* CoGa3Ni12 in Im-3m, no. 229: r2SCAN density 9.20 g/cm³, energy above competing phases 10 meV/atom, cohesive energy 4.52 eV/atom, states at Fermi level 0.68 per eV per atom
* Cl6TeTl2 in Fm-3m, no. 225: r2SCAN+rVV10 density 4.97 g/cm³, energy above competing phases -45 meV/atom, cohesive energy 2.71 eV/atom